Simulation summary

a-SrTiO3, reaction Sr-O + H2 → Sr-H + H-O of one molecule with one Sr-O bond, representative site with a 2.36 Å Sr–O bond, target Sr bound to 8 O, leaving O bound to 1 Ti and 3 Sr inclined at 102°, 110° and 118° to the bond, post-reaction
functional: r²SCAN+rVV10
remark: a learned potential made the glass; other bonds change too; reducing the cations instead may be far more favourable; the attacked bond doesn't fully break
distance from the attacked Sr to the leaving O: 2.44 Å
distance from the attacked Sr to the molecule's attacking H: 2.62 Å
distance from the molecule's attacking H to the transferred H: 3.48 Å
distance from the leaving O to the transferred H: 1.06 Å